First-principles data

According to HSE06+D3, B2S2SeTe (#2) has an average Te nearest-neighbor distance of 2.126 Å. According to DFT (r2SCAN), La4S5Se2Te (#1) has an average Te nearest-neighbor distance of 3.119 Å. According to DFT (r2SCAN), ordered Cs2Te0.5Se2.5 (#8) has an average Te nearest-neighbor distance of 2.558 Å and an average Se nearest-neighbor distance of 2.454 Å. According to hybrid DFT (HSE06), CsTl2NbTe3Se (Cm) has an average Te nearest-neighbor distance of 2.615 Å and an average Se nearest-neighbor distance of 2.364 Å.